Simulation summary

1. VMnLa2O6 in Fm-3m: DFT-PBE (remark: not the ground state) D(E) averaged from about 0.2 eV below to about 0.2 eV above E_F 0.846 states/eV per atom, spin polarisation of the electronic states near the Fermi level 79.91 %, largest on-site spin moment 3.405 μB
2. Pt2GdSi2 in I4/mmm: DFT-PBEsol D(E) averaged from about 0.2 eV below to about 0.2 eV above E_F 0.651 states/eV per atom, spin polarisation of the electronic states near the Fermi level -13.73 %, largest on-site spin moment 6.958 μB
3. NbMoS2Se2 in P3m1: DFT-PBE D(E) averaged from about 0.2 eV below to about 0.2 eV above E_F 0.471 states/eV per atom
4. BiSn in I-4m2: DFT-PBEsol D(E) averaged from about 0.2 eV below to about 0.2 eV above E_F 0.534 states/eV per atom, average electron speed at the Fermi level 10.76 10⁵ m/s
5. CuSe in P4/nmm: DFT-r2SCAN D(E) averaged from about 0.2 eV below to about 0.2 eV above E_F 0.674 states/eV per atom, average electron speed at the Fermi level 4.769 10⁵ m/s
6. ScNbPS2 in R3m, -0.5% biaxial strain in the (0001) plane: DFT-r2SCAN D(E) averaged from about 0.2 eV below to about 0.2 eV above E_F 0.423 states/eV per atom
7. Pd4SiGe3 in Pm: DFT-PBE D(E) averaged from about 0.2 eV below to about 0.2 eV above E_F 0.300 states/eV per atom
8. CuCo in P-6m2, under uniaxial strain of +2% in the [11-20] direction, other dimensions fixed: DFT-r2SCAN D(E) averaged from about 0.2 eV below to about 0.2 eV above E_F 0.585 states/eV per atom, average electron speed at the Fermi level 4.840 10⁵ m/s, spin polarisation of the electronic states near the Fermi level -53.38 %, largest on-site spin moment 1.996 μB
9. Re2ScSiC in Cmcm: DFT-PBE D(E) averaged from about 0.2 eV below to about 0.2 eV above E_F 0.451 states/eV per atom
10. Nb2TaC3 in R32: SCAN D(E) averaged from about 0.2 eV below to about 0.2 eV above E_F 0.758 states/eV per atom
11. MoWTaN3 in Amm2: DFT-r2SCAN D(E) averaged from about 0.2 eV below to about 0.2 eV above E_F 0.447 states/eV per atom
12. PdTeSe in P3m1, under biaxial strain of -1.5% in the (0001) plane: PBE+D2 D(E) averaged from about 0.2 eV below to about 0.2 eV above E_F 0.469 states/eV per atom
13. FePd in Pm-3m, at 1.5 GPa: DFT (LDA) (remark: not the ground state) D(E) averaged from about 0.2 eV below to about 0.2 eV above E_F 1.492 states/eV per atom, average electron speed at the Fermi level 2.673 10⁵ m/s, spin polarisation of the electronic states near the Fermi level -87.18 %, largest on-site spin moment 2.851 μB [measured: FePd (CuAuI type, P4/mmm) at ambient pressure: ordered moment = 2.85 μB (for Fe)]
14. VTaS5 in Pmm2: DFT (LDA) D(E) averaged from about 0.2 eV below to about 0.2 eV above E_F 0.309 states/eV per atom
15. VTaSe5 in I4mm, under 1.5 GPa pressure: DFT-PBEsol D(E) averaged from about 0.2 eV below to about 0.2 eV above E_F 0.645 states/eV per atom
16. VMoN2 in P4/mmm: WC D(E) averaged from about 0.2 eV below to about 0.2 eV above E_F 0.804 states/eV per atom, average electron speed at the Fermi level 3.890 10⁵ m/s
17. TiZrN2 in P4/mmm: PW91 D(E) averaged from about 0.2 eV below to about 0.2 eV above E_F 0.410 states/eV per atom, average electron speed at the Fermi level 7.378 10⁵ m/s
18. V5CN4 in R-3m, +2% biaxial strain in the (11-20) plane, other dimensions held: DFT-r2SCAN D(E) averaged from about 0.2 eV below to about 0.2 eV above E_F 0.767 states/eV per atom, elastic strain energy 16.12 meV per atom, direction-averaged in-plane stress σ_ip (positive for tension) 14.07 GPa
19. ZrSeTe, sheet, -1% uniaxial strain in its plane, at right angles to a shortest lattice vector: DFT (LDA) D(E) averaged from about 0.2 eV below to about 0.2 eV above E_F 0.300 states/eV per atom, elastic strain energy 0.443 meV per atom, uniaxial membrane stress (negative in compression) -0.377 N/m
20. fluorite-type CuAl2 in Fm-3m, under biaxial strain of -3% in the (001) plane: PBEsol+D3(BJ) D(E) averaged from about 0.2 eV below to about 0.2 eV above E_F 0.272 states/eV per atom, average electron speed at the Fermi level 11.06 10⁵ m/s, elastic strain energy 17.77 meV per atom, direction-averaged in-plane stress σ_ip (positive for tension) -6.318 GPa
21. MoVS2Te2 in P-6m2, using the WMoS2Te2 cell parameters: DFT (LDA) D(E) averaged from about 0.2 eV below to about 0.2 eV above E_F 0.690 states/eV per atom, largest on-site spin moment 0.000 μB
22. SnZrSe4, two-dimensional structure, biaxially strained in plane by +2%: PW91 D(E) averaged from about 0.2 eV below to about 0.2 eV above E_F 0.259 states/eV per atom, elastic strain energy 7.026 meV per atom, mean in-plane stress (σ_xx + σ_yy)/2 (negative in compression) 1.242 N/m
23. fluorite-type CoSi2 in Fm-3m, +2% [111] uniaxial strain: DFT-r2SCAN D(E) averaged from about 0.2 eV below to about 0.2 eV above E_F 0.327 states/eV per atom, average electron speed at the Fermi level 7.706 10⁵ m/s, elastic strain energy 3.393 meV per atom, uniaxial stress (tension positive) 4.667 GPa
24. GaSbSe3, two-dimensional structure, using the InSbSe3 cell parameters: AM05 D(E) averaged from about 0.2 eV below to about 0.2 eV above E_F 0.300 states/eV per atom
25. CdNd in Pm-3m, under biaxial strain of +1% in the (110) plane: LAK D(E) averaged from about 0.2 eV below to about 0.2 eV above E_F 2.684 states/eV per atom, average electron speed at the Fermi level 1.595 10⁵ m/s, spin polarisation of the electronic states near the Fermi level 75.71 %, largest on-site spin moment 3.328 μB, elastic strain energy -5.386 meV per atom, direction-averaged in-plane stress σ_ip (positive for tension) 0.694 GPa
26. SnCu2ZnO5 in P3m1: rev-vdW-DF2 D(E) averaged from about 0.2 eV below to about 0.2 eV above E_F 0.552 states/eV per atom, spin polarisation of the electronic states near the Fermi level -29.65 %, largest on-site spin moment 0.235 μB
27. AlCu3 in Pmmn, under biaxial strain of -1% in the (001) plane: DFT (LDA) D(E) averaged from about 0.2 eV below to about 0.2 eV above E_F 0.311 states/eV per atom
28. Sn3SiGe2 in Imm2, +2% (001) biaxial strain, out-of-plane dimension fixed: DFT-PBE (remark: doubtful) D(E) averaged from about 0.2 eV below to about 0.2 eV above E_F 0.122 states/eV per atom
29. MoGa4 in Immm, at 8 GPa: revPBE (remark: doubtful) D(E) averaged from about 0.2 eV below to about 0.2 eV above E_F 0.170 states/eV per atom
30. VNbS4 in P-6m2, -1.2% biaxial strain in the (0001) plane: DFT-r2SCAN D(E) averaged from about 0.2 eV below to about 0.2 eV above E_F 0.424 states/eV per atom, spin polarisation of the electronic states near the Fermi level 7.43 %, largest on-site spin moment 1.081 μB
31. AlBAs2 in P-3m1: PBE+D4 D(E) averaged from about 0.2 eV below to about 0.2 eV above E_F 0.340 states/eV per atom
32. ScB3N4 in P-6m2, using the AlB3N4 cell parameters: vdW-DF D(E) averaged from about 0.2 eV below to about 0.2 eV above E_F 0.136 states/eV per atom